| formula | symmetry | case | expt. | method | result |
|---|---|---|---|---|---|
| Mn2RuBe3 | P-3m1 | - | - | r2SCAN meta-GGA | formation energy from the elements -0.24 eV/atom |
| Rb4Pb2Ti3O7 | P-1 | no spin | - | r²SCAN+rVV10 | calculated direct band gap 0.77 eV |
| Rb5Au3S4 | C2 | - | - | DFT (PBEsol) | atomic volume 35.3 Å³ per atom |
| cubic perovskite PbMoO3 | - | - | - | r²SCAN+rVV10 | calculated bandgap energy 0.00 eV |
| Rb2BaCrI6 | P21/c | - | - | r²SCAN+rVV10 | crystal density 4.33 g/cc; energy relative to competing phases 61 meV/atom; E_coh per atom 3.07 eV/atom |
| Rh3CdInPb | P3m1 | - | - | r2SCAN meta-GGA | formation energy from the elements -0.25 eV/atom |
| Rb4CoO2F3 | Cmmm | - | - | r2SCAN meta-GGA | crystal density 3.40 g/cc; energy relative to competing phases 90 meV/atom; E_coh per atom 3.81 eV/atom |
| RbMoTeF5 | P-1 | - | - | r²SCAN+U | net magnetic moment μ 0.00 μ_B/atom |
| LaVON2 | Pc | - | - | r²SCAN+D4 | formation energy from the elements -2.07 eV/atom |
| TlFeSe2 | C2/m | - | - | HSE06 hybrid DFT | calculated direct band gap 1.99 eV |
| LaMnSbO | P4/nmm | - | - | r²SCAN+rVV10 | net magnetic moment μ 0.00 μ_B/atom |
| GeF2 (germanium difluoride) | I-4 | - | GeF2 (P212121): cohesive energy = 4.19 eV per atom (heats of formation); GeF2 (orthorhombic, P212121): density = 3.64 g/cm³ (298 K) | r²SCAN+rVV10 | crystal density 3.90 g/cc; energy relative to competing phases 32 meV/atom; E_coh per atom 4.14 eV/atom |
| LaAuO2(SeO3) | P-1 | - | - | r²SCAN+rVV10 | formation energy from the elements -1.62 eV/atom |
| LuBiSe3 | C2/m | - | - | r²SCAN+rVV10 | net magnetic moment μ 0.00 μ_B/atom |
| PaF5 | I422 | - | - | r²SCAN+rVV10, under hydrostatic pressure | bulk modulus under hydrostatic pressure 162 GPa |
| B2 YCd | - | - | - | the RPA on formation and cohesion (on PBEsol's orbitals) | RPA energy of formation ΔEf -0.41 eV/atom; RPA cohesive energy 2.88 eV/atom |